substitutional nitrogen defect (N_C) near the SiO2-on-SiC interface (4H polytype, (11-20) plane), site 2.4 Å into 4H-SiC from slab interface 1
functional: r2SCAN
remark: one site in one model; the same calculation in HSE06 missed its lab check
(+1/0) charge transition level above the VBM of 4H-SiC: 1.05 eV
(0/-1) charge transition level above the VBM of 4H-SiC: 1.61 eV